Simulation summary

[mBEEF] Ba₃SiO₅ [I4/mcm, no. 140], Cr_Si center, 1/4 substitution (remark: doubtful: it includes the strain energy of another functional's geometry): substitution energy = 3.51 eV
[DFT (PBEsol)] CsCl-type VRu, Zr_V center, 1/16 substitution: substitution energy = -0.18 eV
[DFT (PBEsol)] Ba₂WInO₆ [Fm3̄m, no. 225], La_Ba center, 1/8 substitution: substitution energy = 0.61 eV
[r2SCAN meta-GGA] Pd₃Ag₇ [P1̄, no. 2], Cd_Ag center (site 3 of 4), 1/21 substitution: substitution energy = -0.61 eV
[HSE06 hybrid DFT] ZnIn₃AsSe₄ [P1, no. 1], Hf_In center (site 2 of 3), 1/12 substitution (remark: doubtful: it includes the strain energy of another functional's geometry): substitution energy = 0.00 eV
[r2SCAN meta-GGA] Ti₈N₃O [C2/m, no. 12], Se_N center (site 1 of 2), 1/9 substitution: substitution energy = 4.02 eV
[PET-MAD-S 1.6+D3(BJ) (machine-learned potential)] lithium niobite (LiNbO₂), W_Nb center, 1/8 substitution: substitution energy = 2.43 eV
[rVV10] ZrIBr₂ [Amm2, no. 38], Cl_I center, 1/8 substitution: substitution energy = -0.83 eV
[r2SCAN meta-GGA] Sr₅O₄ [I4/m, no. 87], Ca_Sr center (5-fold site), 1/20 substitution: substitution energy = -0.21 eV
[DFT (PBEsol)] GaAl₃N₂As₂ [Pm, no. 6], Sn_Al center (site 1 of 3), 1/12 substitution: substitution energy = 1.89 eV
[r²SCAN+D3(BJ)-ATM] ScAgTiS₄ [Imma, no. 74], Sb_Ti center, 1/4 substitution: substitution energy = 3.86 eV
[PET-OMAD-S (machine-learned potential)] BaAu₂GeTe₄ [I222, no. 23], Al_Ge center, 1/4 substitution: substitution energy = -0.87 eV
[r2SCAN meta-GGA] La₅InTe₄ [I4/m, no. 87], S_Te center, 1/16 substitution: substitution energy = -0.74 eV
[PET-OMat-S (machine-learned potential)] NiIn₂Te₄ [I4̄, no. 82], Sb_Te center, 1/20 substitution: substitution energy = 0.64 eV
[r2SCAN meta-GGA] B1 PbTe, Ni_Pb center, 1/16 substitution: substitution energy = 1.94 eV
[r2SCAN meta-GGA] Sr₃Ga₈ [C2/m, no. 12], Cd_Ga center (site 2 of 4), 1/24 substitution: substitution energy = 0.69 eV
[DFT (PBEsol)] Sr3Ti2RhO9 [P-3m1], V substituting for Ti, 1 in 6: substitution energy = 1.40 eV
[SCAN+rVV10] YRhInGa₄ [P4/mmm, no. 123], Sn_Ga center, 1/16 substitution (remark: doubtful: it includes the strain energy of another functional's geometry): substitution energy = 0.51 eV
[DFT-LDA] SnGe₂Si₄ [P1, no. 1], As_Sn center (next to 1 Ge, 1 Si and 2 Sn), 1/4 substitution (remark: doubtful: it includes the strain energy of another functional's geometry): substitution energy = -0.08 eV
[HSE06 hybrid DFT] In₂Se [P3̄m1, no. 164], Pb_In center, 1/18 substitution (remark: doubtful: it includes the strain energy of another functional's geometry): substitution energy = 0.23 eV
[rev-vdW-DF2] Mo4S3SeTe4 [P3m1], Sb substituting for Te (site 1 of 4), 1 in 12: substitution energy = 0.83 eV
[r2SCAN meta-GGA] LaYP₂ [P4/mmm, no. 123], Ba_Y center, 1/8 substitution: substitution energy = 1.99 eV
[HSE06 hybrid DFT] Pd₅Sn₇ [I4mm, no. 107], In_Sn center (site 2 of 3), 1/21 substitution: substitution energy = -0.34 eV
[DFT (PBEsol)] kotulskite (PdTe) [P63/mmc], S substituting for Te, 1 in 16: substitution energy = 0.65 eV
[optB86b-vdW] OII-HfO₂, Pd_Hf center, 1/8 substitution (remark: doubtful: it includes the strain energy of another functional's geometry): substitution energy = 10.70 eV
[HSE06 hybrid DFT] Mg₃Pd₂AuGa₃ [P6̄2m, no. 189], Cu_Mg center, 1/9 substitution (remark: doubtful): substitution energy = 0.95 eV
[PET-OMat-S (machine-learned potential)] ScCuHfSe₄ [Imma, no. 74], Ag_Cu center, 1/4 substitution: substitution energy = 0.13 eV
[HSE06 hybrid DFT] ordered Si₀.₅Ge₀.₅ [Cmc2₁, no. 36], Bi_Ge center (next to 3 Ge and 1 Si), 1/18 substitution (remark: doubtful: it includes the strain energy of another functional's geometry): substitution energy = 1.44 eV
[HSE06 hybrid DFT] KAgCO3 [Ibca], Ga substituting for C, 1 in 4 (remark: doubtful: the run may have ended in a false, metastable or unconverged electronic or spin state): substitution energy = 3.43 eV
[DFT (PBEsol)] AgBC₄N₄ [P4̄3m, no. 215], Y_Ag center, 1/4 substitution: substitution energy = -1.84 eV
[MACE-MPA-0 (machine-learned potential)] fcc Au, Nb_Au center, 1/27 substitution: substitution energy = 0.14 eV
[HSE06 hybrid DFT] Ta₄Mo₅ [I4/mmm, no. 139], Nb_Ta center, 1/12 substitution: substitution energy = 0.07 eV